{"formula": "[NbF6]⁻ in aqueous solution", "case": "singlet octahedral complex", "xc": "ωB97M-V/SMD//B3LYP-D4 with no outer waters", "HOMO energy [eV]": -13.325, "LUMO energy (may be a diffuse state) [eV]": -0.087, "continuum solvation energy [kJ/mol]": -189.6, "dipole moment (about the center of mass) [D]": 0.01}
{"formula": "[Cu(C2H3N3)(H2O)5]²⁺ complex in water", "case": "octahedral, doublet, ligand bound by 1 ring N, protonated at ring N; ligand, in any protonation state: 1,2,3-triazole", "xc": "ωB97M-V/SMD//B3LYP-D4 with no outer waters", "HOMO energy [eV]": -10.513, "LUMO energy (may be a diffuse state) [eV]": -1.016, "continuum solvation energy [kJ/mol]": -812.7, "dipole moment (about the center of mass) [D]": 2.03}
{"formula": "aqueous [Cu(C2H5O7P2)(OH)(H2O)2]²⁻", "case": "square pyramidal, doublet, ligand bound by 2 phosphoryl O, protonated at alcohol O and phosphoryl O; ligand, in any protonation state: 1-hydroxyethane-1,1-diphosphonate", "xc": "ωB97M-V/SMD//B3LYP-D4 with no outer waters", "HOMO energy [eV]": -9.344, "LUMO energy (may be a diffuse state) [eV]": 0.136, "continuum solvation energy [kJ/mol]": -831.0, "dipole moment (about the center of mass) [D]": 9.08}
{"formula": "[Pd(C5H7O2)(H2O)2]+ in water", "case": "square planar, singlet, ligand bound by 2 carbonyl O; ligand, in any protonation state: acetylacetonate", "xc": "ωB97M-V/SMD//B3LYP-D4 with no outer waters", "remark": "a structure keeps a stray imaginary mode", "HOMO energy [eV]": -9.234, "LUMO energy (may be a diffuse state) [eV]": -0.307, "continuum solvation energy [kJ/mol]": -262.4, "dipole moment (about the center of mass) [D]": 5.95}
{"formula": "[Ce(HO2)2(OH)(H2O)4] in water", "case": "roughly square antiprismatic, doublet, ligand bound by 2 O and 1 OH, protonated at O and coordinated O; ligand, in any protonation state: peroxide", "xc": "ωB97M-V/SMD//B3LYP-D4 with no outer waters", "HOMO energy [eV]": -7.831, "LUMO energy (may be a diffuse state) [eV]": 0.461, "continuum solvation energy [kJ/mol]": -299.7, "dipole moment [D]": 19.33}
{"formula": "[Ru(SO4)(OH)(H2O)4] in water", "case": "octahedral, doublet, ligand bound by 1 sulfuryl O; ligand, in any protonation state: sulfate", "xc": "ωB97M-V/SMD//B3LYP-D4 with no outer waters", "HOMO energy [eV]": -9.210, "LUMO energy (may be a diffuse state) [eV]": -0.502, "continuum solvation energy [kJ/mol]": -282.7, "dipole moment [D]": 22.17}
{"formula": "[Ni(C2H5O7P2)(H2O)4]⁻ in aqueous solution", "case": "octahedral, triplet, ligand bound by 2 phosphoryl O, protonated at alcohol O and phosphoryl O; ligand, in any protonation state: 1-hydroxyethane-1,1-diphosphonate", "xc": "ωB97M-V/SMD//B3LYP-D4 with no outer waters", "HOMO energy [eV]": -9.275, "LUMO energy (may be a diffuse state) [eV]": 0.644, "continuum solvation energy [kJ/mol]": -464.0, "dipole moment (about the center of mass) [D]": 21.34}
{"formula": "[Ni(OH)(H2O)5]²⁺ complex in water", "case": "oct., spin mult. 4", "xc": "ωB97M-V/SMD//B3LYP-D4 with no outer waters", "remark": "a ligand is largely a radical, so the oxidation state is only formal", "HOMO energy [eV]": -11.489, "LUMO energy (may be a diffuse state) [eV]": -3.040, "continuum solvation energy [kJ/mol]": -945.9, "dipole moment (about the center of mass) [D]": 6.01}
{"formula": "aqueous [Cu(H3SiO4)(OH)(H2O)3]", "case": "square pyramidal, doublet, ligand bound by 1 O, protonated at O ×3; ligand, in any protonation state: silicate", "xc": "ωB97M-V/SMD//B3LYP-D4 with no outer waters", "HOMO energy [eV]": -9.902, "LUMO energy (may be a diffuse state) [eV]": -0.126, "continuum solvation energy [kJ/mol]": -208.7, "dipole moment [D]": 15.62}
{"formula": "aqueous [Ir(OH)3(H2O)3]", "case": "octahedral, singlet", "xc": "ωB97M-V/SMD//B3LYP-D4 with no outer waters", "HOMO energy [eV]": -8.283, "LUMO energy (may be a diffuse state) [eV]": 0.636, "continuum solvation energy [kJ/mol]": -165.9, "dipole moment [D]": 6.12}
{"formula": "[Si(C2O4)2(H2O)2] in water", "case": "octahedral, singlet, ligand bound by 4 carboxyl O; ligand, in any protonation state: oxalate", "xc": "ωB97M-V/SMD//B3LYP-D4 with no outer waters", "HOMO energy [eV]": -10.703, "LUMO energy (may be a diffuse state) [eV]": 0.249, "continuum solvation energy [kJ/mol]": -245.0, "dipole moment [D]": 20.31}
{"formula": "aqueous [BiCl5(H2O)]²⁻", "case": "octahedral, singlet", "xc": "ωB97M-V/SMD//B3LYP-D4 with no outer waters", "HOMO energy [eV]": -8.515, "LUMO energy (may be a diffuse state) [eV]": 0.677, "continuum solvation energy [kJ/mol]": -697.1, "dipole moment (about the center of mass) [D]": 7.67}
{"formula": "aqueous [NbOCl(OH)2(H2O)2]", "case": "distorted octahedral, singlet", "xc": "ωB97M-V/SMD//B3LYP-D4 with no outer waters", "HOMO energy [eV]": -10.555, "LUMO energy (may be a diffuse state) [eV]": 0.535, "continuum solvation energy [kJ/mol]": -140.8, "dipole moment [D]": 12.55}
{"formula": "aqueous [Al(NH2OH)(OH)(H2O)4]²⁺", "case": "octahedral, singlet, ligand bound by 1 O on N, protonated at amine N; ligand, in any protonation state: hydroxylamine", "xc": "ωB97M-V/SMD//B3LYP-D4 with no outer waters", "HOMO energy [eV]": -11.029, "LUMO energy (may be a diffuse state) [eV]": 0.329, "continuum solvation energy [kJ/mol]": -896.6, "dipole moment (about the center of mass) [D]": 3.44}
{"formula": "[SnF2(OH)]⁻ in aqueous solution", "case": "singlet trigonal-pyramidal species", "xc": "ωB97M-V/SMD//B3LYP-D4 with no outer waters", "HOMO energy [eV]": -8.809, "LUMO energy (may be a diffuse state) [eV]": 1.088, "continuum solvation energy [kJ/mol]": -279.9, "dipole moment (about the center of mass) [D]": 8.26}
{"formula": "[BiF(H2O)7]²⁺ complex in water", "case": "dodecahedral, S = 0", "xc": "ωB97M-V/SMD//B3LYP-D4 with no outer waters", "HOMO energy [eV]": -10.830, "LUMO energy (may be a diffuse state) [eV]": 0.456, "continuum solvation energy [kJ/mol]": -945.9, "dipole moment (about the center of mass) [D]": 6.55}
{"formula": "[Ca(NH3)(OH)(H2O)4]+ in water", "case": "singlet octahedral complex", "xc": "ωB97M-V/SMD//B3LYP-D4 with no outer waters", "HOMO energy [eV]": -9.951, "LUMO energy (may be a diffuse state) [eV]": 0.402, "continuum solvation energy [kJ/mol]": -328.0, "dipole moment (about the center of mass) [D]": 9.79}
{"formula": "aqueous [ZrF(OH)3(H2O)2]", "case": "distorted octahedral, singlet", "xc": "ωB97M-V/SMD//B3LYP-D4 with no outer waters", "HOMO energy [eV]": -10.844, "LUMO energy (may be a diffuse state) [eV]": 0.544, "continuum solvation energy [kJ/mol]": -198.6, "dipole moment [D]": 15.30}
{"formula": "aqueous [Zr(C4H4O6)(H2O)6]²⁺", "case": "square antiprismatic, singlet, ligand bound by 1 alcohol O and 1 carboxyl O, protonated at alcohol O and carboxyl O; ligand, in any protonation state: L-tartrate", "xc": "ωB97M-V/SMD//B3LYP-D4 with no outer waters", "HOMO energy [eV]": -10.203, "LUMO energy (may be a diffuse state) [eV]": 0.355, "continuum solvation energy [kJ/mol]": -1057.5, "dipole moment (about the center of mass) [D]": 26.77}
{"formula": "[Al(NO3)(H2O)5]²⁺ complex in water", "case": "octahedral, singlet, ligand bound by 1 O; ligand, in any protonation state: nitrate", "xc": "ωB97M-V/SMD//B3LYP-D4 with no outer waters", "HOMO energy [eV]": -11.185, "LUMO energy (may be a diffuse state) [eV]": 0.276, "continuum solvation energy [kJ/mol]": -1062.6, "dipole moment (about the center of mass) [D]": 23.34}
{"formula": "[Ti(NH2O)(OH)3(H2O)] in water", "case": "roughly octahedral, singlet, ligand bound by 1 O on N and 1 amine N; ligand, in any protonation state: hydroxylamine", "xc": "ωB97M-V/SMD//B3LYP-D4 with no outer waters", "HOMO energy [eV]": -10.234, "LUMO energy (may be a diffuse state) [eV]": 0.691, "continuum solvation energy [kJ/mol]": -111.8, "dipole moment [D]": 7.92}
{"formula": "aqueous [Ga(C2H4NO2)(H2O)4]²⁺", "case": "octahedral, singlet, ligand bound by 1 O on N and 1 carbonyl O, protonated at amide N; ligand, in any protonation state: acetohydroxamate", "xc": "ωB97M-V/SMD//B3LYP-D4 with no outer waters", "HOMO energy [eV]": -9.546, "LUMO energy (may be a diffuse state) [eV]": 0.237, "continuum solvation energy [kJ/mol]": -937.5, "dipole moment (about the center of mass) [D]": 11.14}
{"formula": "[FeF3(H2O)3] in water", "case": "octahedral sextet, five unpaired electrons", "xc": "ωB97M-V/SMD//B3LYP-D4 with no outer waters", "HOMO energy [eV]": -11.513, "LUMO energy (may be a diffuse state) [eV]": -0.619, "continuum solvation energy [kJ/mol]": -244.0, "dipole moment [D]": 18.07}
{"formula": "[Mn(C2H7NO)(H2O)4]²⁺ complex in water", "case": "octahedral, sextet, ligand bound by 1 alcohol OH and 1 amine N, protonated at coordinated alcohol O; ligand, in any protonation state: ethanolamine", "xc": "ωB97M-V/SMD//B3LYP-D4 with no outer waters", "HOMO energy [eV]": -9.288, "LUMO energy (may be a diffuse state) [eV]": 0.385, "continuum solvation energy [kJ/mol]": -834.3, "dipole moment (about the center of mass) [D]": 5.66}
{"formula": "[Sn(NH3)(OH)4(H2O)] in water", "case": "distorted octahedral, S = 0", "xc": "ωB97M-V/SMD//B3LYP-D4 with no outer waters", "HOMO energy [eV]": -10.624, "LUMO energy (may be a diffuse state) [eV]": 0.312, "continuum solvation energy [kJ/mol]": -145.5, "dipole moment [D]": 6.55}
{"formula": "[Nb(O2)3(H2O)]⁻ in aqueous solution", "case": "roughly capped octahedral, singlet, ligand bound by 6 O; ligand, in any protonation state: peroxide", "xc": "ωB97M-V/SMD//B3LYP-D4 with no outer waters", "HOMO energy [eV]": -9.127, "LUMO energy (may be a diffuse state) [eV]": 0.764, "continuum solvation energy [kJ/mol]": -351.1, "dipole moment (about the center of mass) [D]": 11.16}
{"formula": "aqueous [Ga(C5H5N)(H2O)5]³⁺ ion", "case": "octahedral, singlet, ligand bound by 1 ring N; ligand, in any protonation state: pyridine", "xc": "ωB97M-V/SMD//B3LYP-D4 with no outer waters", "HOMO energy [eV]": -10.341, "LUMO energy (may be a diffuse state) [eV]": 0.127, "continuum solvation energy [kJ/mol]": -1814.0, "dipole moment (about the center of mass) [D]": 14.64}
{"formula": "aqueous [SbF5(H2O)]", "case": "octahedral, singlet", "xc": "ωB97M-V/SMD//B3LYP-D4 with no outer waters", "HOMO energy [eV]": -13.850, "LUMO energy (may be a diffuse state) [eV]": -0.895, "continuum solvation energy [kJ/mol]": -103.6, "dipole moment [D]": 9.45}
{"formula": "[Cu(C4H5NO4)(H2O)]⁻ in aqueous solution", "case": "distorted T-shaped, singlet, ligand bound by 1 amine N and 1 carboxyl O; ligand, in any protonation state: iminodiacetate", "xc": "ωB97M-V/SMD//B3LYP-D4 with no outer waters", "HOMO energy [eV]": -7.960, "LUMO energy (may be a diffuse state) [eV]": 0.751, "continuum solvation energy [kJ/mol]": -286.1, "dipole moment (about the center of mass) [D]": 9.33}
{"formula": "[Fe(OH)(H2O)5]+ in water", "case": "six-coordinate octahedral, quintet spin state", "xc": "ωB97M-V/SMD//B3LYP-D4 with no outer waters", "HOMO energy [eV]": -8.323, "LUMO energy (may be a diffuse state) [eV]": 0.416, "continuum solvation energy [kJ/mol]": -369.3, "dipole moment (about the center of mass) [D]": 8.27}
{"formula": "[Al(C3H6NO3)(H2O)4]²⁺ complex in water", "case": "octahedral, singlet, ligand bound by 1 amine N and 1 carboxyl O, protonated at alcohol O; ligand, in any protonation state: L-serinate", "xc": "ωB97M-V/SMD//B3LYP-D4 with no outer waters", "HOMO energy [eV]": -10.559, "LUMO energy (may be a diffuse state) [eV]": 0.351, "continuum solvation energy [kJ/mol]": -997.8, "dipole moment (about the center of mass) [D]": 20.91}
{"formula": "[La(HO2)3(H2O)3] in water", "case": "roughly tricapped trigonal prismatic, singlet, ligand bound by 3 O and 3 OH, protonated at coordinated O ×3; ligand, in any protonation state: peroxide", "xc": "ωB97M-V/SMD//B3LYP-D4 with no outer waters", "HOMO energy [eV]": -9.082, "LUMO energy (may be a diffuse state) [eV]": 0.492, "continuum solvation energy [kJ/mol]": -293.6, "dipole moment [D]": 13.04}